At the HSE06-D3(BJ)//r²SCAN+rVV10 level, the etch step (*Si)2(*SiCl)SiCl + H2O(g) → (*Si)2SiCl(OH) + *SiHCl (H2O breaking the Si-Si dimer bond) on Cl-terminated Si(100)-(2×1) (one Cl per dimer atom) (1.18 nm² supercell) (remark: r2SCAN+rVV10 missed its lab check on barriers) shows an E_act (adsorbed reactants → TS) of 1.56 eV and a largest energy rise from any state to a later one on the reaction profile (overall barrier) of 1.56 eV.
According to r²SCAN-D4//ωB97X-D3(BJ), the gas-phase dissociation Y(NH2)(NMe2)2 → Y(NMe2)2 + NH2 (remark: not checked against measurements) has a dissociation energy at 0 K of 3.93 eV.
At the LAK on r²SCAN geometries level, an O atom (bonded to 3 In and 1 Zn at 1.97 to 2.63 Å) in amorphous indium zinc oxide with an atomic In:Zn ratio of 1:2 (pristine structure from quench run 3) (remark: such values missed their lab check; a learned potential made the glass) shows a ¹⁷O quadrupolar coupling constant C_Q of -2.16 MHz.
At the r²SCAN level, an O atom (bonded to 1 In, 1 Ga and 2 Zn; 3.95 Å from the defect) at an O vacancy with one H 2.5 Å away (charge -1; as H on metal; the missing O was bonded to 2 Ga and 1 Zn; the metals nearest to the vacant site are Ga at 1.4 Å, Zn at 1.6 Å, Ga at 2.9 Å, Ga at 3.4 Å and Zn at 3.4 Å) in amorphous mixed oxide of indium, gallium and zinc in the atomic proportions 2:3:1 (remark: such values missed their lab check; a learned potential made the glass; metals trap two of the electrons, and in HSE06 such forms are almost never as stable as charge +1) shows a ¹⁷O quadrupolar coupling constant C_Q of -3.22 MHz and a η (EFG) of 0.52.
At the r²SCAN molecular dynamics level, one impact of a neutral 25 eV Ar atom on initially bare TiN(100), after 5.6 exchanges per nm² of N for O (0 K slab, normal-incidence trajectory whose line lies 1.02 Å from O at the top and 1.35 Å from Ti 0.2 Å under the top) (remark: one trajectory, not a mean) shows a max. Ar depth relative to the highest host atom (positive below, negative above) of -0.29 Å, a projectile–N distance of closest approach of 2.93 Å, a projectile–O distance of closest approach of 1.76 Å, a projectile–Ti distance of closest approach of 1.75 Å, a maximum recoil energy Er,max of Ti slab atoms of 4.93 eV and a maximum recoil energy Er,max of N slab atoms of 0.77 eV.
According to rev-vdW-DF2, the band of the O-H stretch of hydrogen-bonded OH bonded to Si (3 modes per cell) at the reacting site after the step O-H* + HfCl4 → O-HfCl3* + HCl on α-quartz SiO₂(0001) with a geminal silanol density of 9.7 nm⁻² (1.4 nm² supercell) (remark: the product may have lower forms) has an average length of the bonds undergoing the stretching vibration of 0.997 Å.
At the DD-PBE0 on HSE06 geometries level, C on B's site next to interstitial H in h-BN [P63/mmc] (at the measured lattice, charge +1, spin 1/2, about C3v symmetry, nucleus: H with 1 C at 1.20 Å, part of the defect and with the most spin) (remark: this charge is never the stable one) shows an isotropic ¹H HFCC a_iso of 480 MHz, an electron–nuclear dipolar coupling A_dip of ¹H (A∥ = A_iso + 2A_dip) of 16.6 MHz and a spin-up minus spin-down electron count in the atom's Voronoi cell of 0.176 electrons.
At the r²SCAN on HSE06 geometries level, a defect pair of an Al dopant on a Si site and an O-on-N antisite (Al_{Si}–O_{N}) in sinoite (disilicon dinitride oxide) (charge +1, spin 1/2, about C1 symmetry, nucleus: O with 2 Si at 1.73 Å and 1 Al at 1.85 Å, part of the defect, 2.89 Å from the atom with the most spin) shows a ¹⁷O nuclear quadrupole coupling e²Qq/h of 5.02 MHz and a spin-up minus spin-down electron count in the atom's Voronoi cell of -0.002 electrons.